Formula	Space group	Method	Result
ZnGa6Al12	R-3	r²SCAN	average Bader charge of Zn -0.96 e; average Bader charge of Ga -0.62 e; average Bader charge of Al 0.39 e
C₃₂H₂₈N₁₀O₄S₂	P-1	r²SCAN+rVV10	nitrogen 2p occupation number per atom 3.6; barycentre of the filled part of the N 2p band referenced to the valence band edge E_v -4.56 eV; sulfur 3p occupation number per atom 1.5; barycentre of the filled part of the S 3p band referenced to the valence band edge E_v -7.64 eV